DFT results

[DFT-PBEsol] Cd4HgTe5 [Imm2], +1% uniaxial strain along [100]: energy relative to the unstrained cell = 0.375 meV/atom, uniaxial stress, positive in tension = 0.396 GPa